Computed values

[MoOCl2(H2O)3]⁰(aq) (octahedral, S = 0) was studied in B3LYP-D4/C-PCM with 12 explicit outer waters, where its average molybdenum–chlorine bond length equals 2.509 Å, its average Mo–O distance to the oxo ligands equals 1.680 Å, its mean Mo–O(aqua) distance equals 2.194 Å, its number of hydrogen bonds donated to outer-sphere water molecules equals 6 and its number of hydrogen bonds accepted from outer-sphere water molecules equals 6.

The reaction O-H* + HfBr4 → O-HfBr3* + HBr (first ligand exchange) on hydroxylated m-HfO2(-111) with 2.3 terminal and 2.3 bridging OH groups per nm² (1.31 nm² surface cell) was studied in ωB97M-V//r2SCAN+rVV10 (remark: not checked against measurements; other bonds change too), where its reaction energy from separated reactants to separated products equals -2.09 eV, its E(adsorbed products) − E(separated reactants), before desorption equals -2.75 eV and its energy cost of desorbing the gaseous product from the surface equals 0.65 eV.

An ordered monolayer of the silanetriol C8H20O3Si (O-H* + R-Si(OH)3 → O-Si(OH)2R* + H2O, R = octyl) on 4H-SiC(0001), with one OH on each top Si atom (4.07 molecules/nm², 1 per cell) was studied in BEEF-vdW on rev-vdW-DF2 geometries (remark: not checked against measurements; on the hexagonally stacked one of this polytype's two terraces; the silanes aren't cross-linked), where its energy of reaction per attached molecule starting from the unfunctionalised substrate and the gas (negative if downhill) equals -0.45 eV.

Within HSE06 on r2SCAN geometries, an O atom (neighbours Ga at 1.82 Å (which has 3 O), Zn at 1.89 Å (4 O), Zn at 1.91 Å (4 O); 2.72 Å from the defect) at an O vacancy (charge +1; the missing O was bonded to 1 Ga and 3 Zn; nearest metals Ga at 1.8 Å, Zn at 1.9 Å, Zn at 2.3 Å, Zn at 2.7 Å and Zn at 3.0 Å) in In-Ga-Zn oxide (amorphous, 1:3:6 metal atomic ratio) (remark: a learned potential made the glass; this form is never the stable one in HSE06) is found to have a N_s↑ − N_s↓ in the atom's PAW sphere of 0.005 electrons and a p component of the local spin magnetization in the PAW sphere of 0.063 electrons.